Computed values

Intact adsorbed SiCl2 on SiO2(0001) (α-quartz, 9.7 geminal silanols/nm²) (coverage 0.70 per nm²) was studied in r2SCAN on r2SCAN+rVV10 geometries, where its adsorption-induced vacuum level shift ΔE_vac (relative to the surface without adsorbate) equals 0.41 eV. Within r2SCAN on r2SCAN+rVV10 geometries, intact adsorbed COS on (-111)-oriented monoclinic HfO2 after surface hydroxylation (2.3 × 10¹⁴ terminal and 2.3 × 10¹⁴ bridging OH groups/cm²) (coverage 0.76 per nm²) (remark: at best metastable, as a reacted form is lower) is found to have an adsorption-induced vacuum level shift ΔE_vac (relative to the surface without adsorbate) of 0.42 eV. The adsorbed product of the step O-H* + O-SiH(NMe2)2* → (O)2SiH(NMe2)* + HNMe2 (earlier: SiH(NMe2)3 binds at O-H and loses NMe2 as HNMe2) on hydroxylated α-Al2O3(0001) (15.3 bridging OH/nm²) (coverage 0.73 per nm²) was studied in r2SCAN on r2SCAN+rVV10 geometries (remark: the product may have lower forms), where its adsorption-induced vacuum level shift ΔE_vac (relative to the surface without adsorbate) equals 0.24 eV. Reacted HCl (split into Cl (on Si) and H (on Si)) on adsorbate-free Si(111) (2×2) surface with adatoms and rest atoms (coverage 0.65 per nm²) was studied in r2SCAN on r2SCAN+rVV10 geometries (remark: the real surface's full reconstruction is left out; other products may be lower), where its adsorption-induced vacuum level shift ΔE_vac (relative to the surface without adsorbate) equals 0.11 eV. Within r2SCAN on r2SCAN+rVV10 geometries, intact adsorbed InMe3 on β-Si3N4(0001) (6.0 OH/nm², 6.0 NH/nm²) (coverage 0.67 per nm²) (remark: the surface is metastable, as it has a lower form) is found to have an adsorption-induced vacuum level shift ΔE_vac (relative to the surface without adsorbate) of -0.21 eV.